Fe6Cu3PdNi2 (P4/mmm); SevenNet-0 (machine-learned potential); elastic tensor component C44 96.40 GPa; Poisson's ratio from the Hill-averaged bulk and shear moduli 0.360; polycrystalline longitudinal sound velocity 5.455 km/s; transverse wave speed c_T in a polycrystalline solid 2.554 km/s; Debye temperature Θ_D from the average sound velocity 374.4 K
VMoN2 (P-6m2); PET-OMat-S (machine-learned potential); elastic tensor component C44 171.8 GPa; Poisson's ratio from the Hill-averaged bulk and shear moduli 0.263; polycrystalline longitudinal sound velocity 8.879 km/s; transverse wave speed c_T in a polycrystalline solid 5.036 km/s; Debye temperature Θ_D from the average sound velocity 789.3 K
CuPbF6 (P-31c); SevenNet-0 (machine-learned potential); elastic tensor component C44 23.87 GPa; Poisson's ratio from the Hill-averaged bulk and shear moduli 0.197; polycrystalline longitudinal sound velocity 3.002 km/s; transverse wave speed c_T in a polycrystalline solid 1.844 km/s; Debye temperature Θ_D from the average sound velocity 246.1 K
K4NiP2 (R-3m); PET-OMat-S (machine-learned potential) (remark: not the ground state); elastic tensor component C44 5.34 GPa; Poisson's ratio from the Hill-averaged bulk and shear moduli 0.303; polycrystalline longitudinal sound velocity 3.837 km/s; transverse wave speed c_T in a polycrystalline solid 2.041 km/s; Debye temperature Θ_D from the average sound velocity 210.7 K
Fe4CoSn2 (R-3m); MACE-MPA-0 (machine-learned potential); elastic tensor component C44 43.42 GPa; Poisson's ratio from the Hill-averaged bulk and shear moduli 0.343; polycrystalline longitudinal sound velocity 4.859 km/s; transverse wave speed c_T in a polycrystalline solid 2.375 km/s; Debye temperature Θ_D from the average sound velocity 330.1 K
VCrCo6 (P-6m2); PET-OMat-S (machine-learned potential); elastic tensor component C44 105.2 GPa; Poisson's ratio from the Hill-averaged bulk and shear moduli 0.225; polycrystalline longitudinal sound velocity 6.332 km/s; transverse wave speed c_T in a polycrystalline solid 3.772 km/s; Debye temperature Θ_D from the average sound velocity 563.4 K
W2MoSi5C8 (R3m); PET-OMAD-S (machine-learned potential); elastic tensor component C44 60.29 GPa; Poisson's ratio from the Hill-averaged bulk and shear moduli 0.318; polycrystalline longitudinal sound velocity 7.245 km/s; transverse wave speed c_T in a polycrystalline solid 3.741 km/s; Debye temperature Θ_D from the average sound velocity 557.4 K
CaCuAsF (P4/nmm); PET-MAD-S 1.6 (machine-learned potential); elastic tensor component C44 42.66 GPa; Poisson's ratio from the Hill-averaged bulk and shear moduli 0.310; polycrystalline longitudinal sound velocity 4.759 km/s; transverse wave speed c_T in a polycrystalline solid 2.498 km/s; Debye temperature Θ_D from the average sound velocity 327.6 K
Ba3SiN3 (R-3); MACE-MPA-0+D3(BJ) (machine-learned potential); elastic tensor component C44 22.77 GPa; Poisson's ratio from the Hill-averaged bulk and shear moduli 0.298; polycrystalline longitudinal sound velocity 4.046 km/s; transverse wave speed c_T in a polycrystalline solid 2.172 km/s; Debye temperature Θ_D from the average sound velocity 259.0 K
Ag8In (I4/mmm); PET-MAD-S 1.6 (machine-learned potential); elastic tensor component C44 39.90 GPa; Poisson's ratio from the Hill-averaged bulk and shear moduli 0.354; polycrystalline longitudinal sound velocity 3.429 km/s; transverse wave speed c_T in a polycrystalline solid 1.629 km/s; Debye temperature Θ_D from the average sound velocity 208.8 K
Fe2NiAlC (P4/mmm); PET-OMat-S (machine-learned potential); elastic tensor component C44 65.45 GPa; Poisson's ratio from the Hill-averaged bulk and shear moduli 0.290; polycrystalline longitudinal sound velocity 7.057 km/s; transverse wave speed c_T in a polycrystalline solid 3.836 km/s; Debye temperature Θ_D from the average sound velocity 580.9 K
CdZn5Se2Te4 (P3m1); PET-MAD-S 1.6 (machine-learned potential); elastic tensor component C44 18.46 GPa; Poisson's ratio from the Hill-averaged bulk and shear moduli 0.298; polycrystalline longitudinal sound velocity 3.753 km/s; transverse wave speed c_T in a polycrystalline solid 2.011 km/s; Debye temperature Θ_D from the average sound velocity 221.3 K
CuAl3P2Se2 (P-4m2); MACE-MPA-0 (machine-learned potential); elastic tensor component C44 42.01 GPa; Poisson's ratio from the Hill-averaged bulk and shear moduli 0.312; polycrystalline longitudinal sound velocity 5.804 km/s; transverse wave speed c_T in a polycrystalline solid 3.034 km/s; Debye temperature Θ_D from the average sound velocity 363.4 K
Al2GaN2As (I4mm); PET-OMAD-S (machine-learned potential); elastic tensor component C44 51.35 GPa; Poisson's ratio from the Hill-averaged bulk and shear moduli 0.329; polycrystalline longitudinal sound velocity 6.109 km/s; transverse wave speed c_T in a polycrystalline solid 3.087 km/s; Debye temperature Θ_D from the average sound velocity 444.6 K
MgYCu2 (Fm-3m); r2SCAN; elastic tensor component C44 21.05 GPa; Poisson's ratio from the Hill-averaged bulk and shear moduli 0.362; polycrystalline longitudinal sound velocity 4.374 km/s; transverse wave speed c_T in a polycrystalline solid 2.031 km/s; Debye temperature Θ_D from the average sound velocity 259.3 K
VCu3 (Fm-3m); r2SCAN; elastic tensor component C44 132.5 GPa; Poisson's ratio from the Hill-averaged bulk and shear moduli 0.353